{"compound": "α-cristobalite SiO₂(101) slab with 4.9 single Si–OH groups per square nanometer of surface", "system": "reaction O-WF3(OH)2* + H2O → O-WF2(OH)3* + HF (co-reactant's ligand exchange; following O-H* + WF6 → O-WF5* + HF and then O-WF5* + H2O → O-WF4(OH)* + HF and then O-WF4(OH)* + H2O → O-WF3(OH)2* + HF; the grafted W is bonded to one O of the surface), 1.63 nm² supercell", "method": "r2SCAN+rVV10", "remark": "so low a frequency is only rough", "lower bound on the imaginary frequency of the transition state [cm-1]": 83}
{"compound": "GaN(101̄0) facet whose top Ga atoms each carry one OH and whose top N atoms each carry one H", "system": "etch step *Ga + *OH + HF(g) + NH3(g) → *Ga-F + H2O(g) + NH3(g) (HF turning OH into H2O, with NH3 as the proton's relay), 0.99 nm² surface cell", "method": "r2SCAN+rVV10", "remark": "the saddle covers only a later part of the step; so low a frequency is only rough", "lower bound on the imaginary frequency of the transition state [cm-1]": 63}
{"compound": "β-Si3N4(0001) with 6.0 NH2 and 6.0 NH per nm²", "system": "reaction B-N-H* + AlCl3 → B-N-AlCl2* + HCl (next cycle's ligand exchange; following N-H* + BCl3 → N-BCl2* + HCl and then N-BCl2* + NH3 → N-BCl(NH2)* + HCl and then N-BCl(NH2)* + NH3 → N-B(NH2)2* + HCl; the grafted B is bonded to one NH of the surface), 1.50 nm² cell", "method": "r2SCAN+rVV10", "remark": "so low a frequency is only rough", "lower bound on the imaginary frequency of the transition state [cm-1]": 27}
{"compound": "clean Cu₂O(111) surface", "system": "etch step *Cu + *OH + HBr(g) → *Cu-Br + H2O(g) (HBr turning OH into H2O; once the site has reacted with 1 HBr), 1.24 nm² surface cell", "method": "r2SCAN+rVV10", "remark": "the saddle covers only a later part of the step; the surface is metastable, as it has a lower form; so low a frequency is only rough", "lower bound on the imaginary frequency of the transition state [cm-1]": 69}
{"compound": "bare α-Al2O3(0001)", "system": "etch step CF3I(g) → CF3 (on 1 O) + I (on 1 Al), with the surface's O-Al and O-Al formed (CF3I breaking its C-I bond), 1.37 nm² cell", "method": "r2SCAN+rVV10", "remark": "the saddle may be that of another motion; so low a frequency is only rough", "lower bound on the imaginary frequency of the transition state [cm-1]": 125}